Computed values

RbZn(HSeO3)2Cl in P2/c, no. 13, Cl monovacancy (V_{Cl}), in the growth that favours it most
functional: r2SCAN with HSE06 band edges
defect formation energy at mid-gap: 1.62 eV

In4As3P in P-43m, As vacancy, in the growth that favours it most
functional: r2SCAN+rVV10 with HSE06 band edges
remark: further charges may be stable
defect formation energy at mid-gap: 1.85 eV

YScSe3 in C2/m, no. 12, Sc self-interstitial (Sc_{i}), in the growth that favours it most
functional: r2SCAN+rVV10 with HSE06 band edges
remark: further charges may be stable
defect formation energy at mid-gap: -1.38 eV

RbNa2BO3 in Pmmn, no. 59, Na monovacancy (V_{Na}), in the growth that favours it most
functional: r2SCAN with HSE06 band edges
remark: further charges may be stable
defect formation energy at mid-gap: -0.20 eV